Calculated properties

1. YAgAl4Ge2 (R-3m), (11-20) surface, 8.4 Å film: hybrid DFT (HSE06) electronic density of states near the Fermi level (within about 0.2 eV) 0.269 states/eV per atom
2. TlGeI3 (Pnma), (010) surface, 8.6 Å film: sX-LDA ionisation energy 6.16 eV
3. ordered In₀.₂₅Al₀.₇₅As₀.₂₅Sb₀.₇₅ (Pm, no. 6), neutral As-on-Sb antisite defect (next to 4 Al), 32-atom host supercell: DFT (r2SCAN) mean outward NN displacement Δr around the defect -0.139 Å, largest displacement magnitude among host-lattice atoms 0.149 Å
4. In2Al2AsSb3 (P1), neutral As-on-Sb antisite (next to 3 Al and 1 In), 32-atom cell, from the pure elements: r2SCAN+D4 (remark: doubtful: it includes the strain energy of another functional's geometry) ΔE_f -0.44 eV